DFT results

rev-vdW-DF2 gives PH$_{2}$ surface species on a NiSi$_{2}$(111) slab with silicon termination a closest P(ads)–Si(surf) contact of 2.28 Å and a phosphorus–hydrogen bond length in the adsorbate of 1.44 Å.
harmonic transition-state theory on rev-vdW-DF2 predicts that the reaction CH3CH2C* → CH3CHC* + H* on Ni/Si-terminated NiSi(010) (axes b < a < c) (remark: this method missed its lab check on barriers) has a log₁₀ of the forward rate constant k$_{f}$ (s⁻¹) at 200 °C of 7.9, a log₁₀ of the forward rate constant k$_{f}$ (s⁻¹) at 300 °C of 8.7, a log₁₀ of the forward rate constant k$_{f}$ (s⁻¹) at 400 °C of 9.3 and a log10 of the reverse rate coefficient in s⁻¹ per surface site at 300 °C, for unit coverages of the reacting species of 6.3.
ωB97M-V//ωB97X-D3(BJ) gives the gas-phase dissociative electron attachment e⁻ + n-C4H10 → nPr + CH3⁻ (parent molecule: butane) (remark: not checked against measurements) a minimum energy thermochemically required for the reaction at 0 K of 3.72 eV.
r²SCAN+rVV10 predicts that a free-standing (100) slab of monoclinic (P21/c) ZrO$_{2}$ with 6 cation layers (per face and per 28 Å² cell: 1 O exchanged, each for 2 Cl) (remark: not checked against measurements) has a mean surface M–(μ_2-Cl) bond distance of 2.62 Å, an average q$_{Bader}$ of surface Cl bound to 2 cations of -0.64 e, a mean surface M–(μ_2-O) bond distance of 1.91 Å, an average q$_{Bader}$ of surface O bound to 2 cations of -1.14 e, a mean surface M–(μ_4-O) bond distance of 2.20 Å and an average q$_{Bader}$ of surface O bound to 4 cations of -1.37 e.
PBEsol ΔSCF on r²SCAN geometries gives Y on Ti's site in anatase TiO2 in I41/amd (charge -1, atom: O with 2 Ti at 1.91 to 1.93 Å and 1 Y at 2.24 Å, 2.2 Å from the defect) (remark: such values missed their lab check) a change in oxygen 1s binding energy from its perfect-crystal value of -0.31 eV.
r²SCAN-D4//ωB97X-D3(BJ) predicts that the gas-phase ion-pair formation e⁻ + BH2(NEt2) → BH2⁻ + NEt2⁺ (rearranged) + e⁻ (remark: not checked against measurements; a ground state's spin is unsure) has a minimum energy thermochemically required for the reaction at 0 K of 10.02 eV.
HSE06 gives the P$_\text{Si}$-Vac$_\text{Si}$ associate in 4H-carborundum (4H polytype, charge 0, spin 3/2, on the hexagonal site of Si and the quasi-cubic site of Si, about Cs symmetry, nucleus: Si with 4 C at 1.83 to 1.92 Å, 4.92 Å from the atom with the most spin, mean of 2 alike) (remark: the isotropic part lacks core polarization) an eigenvalue of A(²⁹Si) closest to zero of 9.15 MHz, an intermediate-magnitude principal value of the ²⁹Si hyperfine tensor of 9.43 MHz and a ²⁹Si A-tensor eigenvalue of greatest magnitude of 9.79 MHz.
PBE0-D3(BJ)//ωB97X-D3(BJ) gives gaseous CBrI3 (name: bromotriiodomethane) a vertical ionization potential of 8.77 eV.